Simulation summary

At the r²SCAN level, ScZr2Co2 (space group P4/mbm) shows a largest spin moment within a sphere of 1.22 μB, a mean spin splitting in the top 1 eV of filled states of 0.045 eV, a mean spin splitting in the bottom 1 eV of empty states of 0.049 eV, a largest spin polarisation of a current of 24 % and a best other order less best altermagnet of 31 meV per magnetic atom.
At the r²SCAN level, Ca₂Rh₅InGe₂ (space group P4/mbm) shows an electrons per atom (filled shells, Rh 4d) of 8.6, a band centre from the Fermi level (filled shells, Rh 4d) of -2.24 eV, an electrons per atom (filled shells, In 5s) of 1.2, a band centre from the Fermi level (filled shells, In 5s) of -6.09 eV, an electrons per atom (filled shells, In 5p) of 2.2 and a band centre from the Fermi level (filled shells, In 5p) of -2.72 eV.
According to r2SCAN+rVV10, In₂SnBi (space group Pmmn) has a volume of 27.9 Å³/atom.
According to r²SCAN, TiFePd2 (space group P4/mmm) has a states at the Fermi level per eV per atom of its element (Ti 3d) of 0.74, a states at the Fermi level per eV per atom of its element (Fe 3d) of 0.64 and a states at the Fermi level per eV per atom of its element (Pd 4d) of 0.19.